Calculated properties

TASK gives P on Si's site with added H near the interface of nitrided SiO2 on the polar faces of 4H-SiC (5.8 Å into the 4H-SiC from interface 1, the Si face, (0001), of 4H-SiC against nitrided SiO2) (remark: one site in one model; shallow levels aren't counted; the passivant doesn't stay bonded at the defect) a thermodynamically stable charge state with EF at the 4H-SiC valence band maximum of 2 e and a stable charge state for EF at the 4H-SiC conduction band minimum of 0.00 e.